{"formula": "MgZnIn2Si2N6", "sg": "P1", "xc": "DFT (PBEsol)", "density [g/cm³]": 5.327, "mean distance to the nearest neighbour [Å]": 1.853, "lattice constant a [Å]": 5.156, "lattice constant b [Å]": 5.661, "lattice constant c [Å]": 5.662, "mean distance from Zn to its 4 nearest neighbours [Å]": 2.056}
{"formula": "WMo3S4Te4", "sg": "Pmm2", "case": "neutral vacant Te site (VTe) (next to 3 Mo), 24-atom cell, from the pure elements", "xc": "MACE-MPA-0 (machine-learned potential)", "remark": "doubtful: it includes the strain energy of another functional's geometry", "formation energy [eV]": 1.9}
{"formula": "Sr3La4O9", "sg": "R3", "case": "neutral Sr on the La site (SrLa) (site 2 of 4), 32-atom cell", "xc": "r2SCAN+D4", "net spin moment of the cell [μB]": 1, "largest spin moment on one atom [μB]": 0.142}
{"formula": "AgCu2PS4", "sg": "Pmn21", "case": "Ir replacing Ag (IrAg), 1 in 4", "xc": "TASK", "net spin moment of the cell [μB]": 2.005, "largest spin moment on one atom [μB]": 1.122}